* SiGe in P-3m1: Tersoff (force field) elastic modulus C44 49.71 GPa
* rhombohedral RuNiSi4 in R-3m: MACE-MPA-0 (machine-learned potential) elastic modulus C44 21.35 GPa
* rhombohedral LaSc2RuO6 in R3: MACE-MPA-0+D3(BJ) (machine-learned potential) elastic modulus C44 46.13 GPa
* tetragonal SnTi3S8 in P-4: SevenNet-0 (machine-learned potential) elastic modulus C44 5.37 GPa, Poisson's ratio (Voigt–Reuss–Hill average) 0.113, polycrystalline longitudinal sound velocity 2.173 km s⁻¹, v_t (polycrystal) 1.436 km s⁻¹, θ_D from elastic constants 153.6 K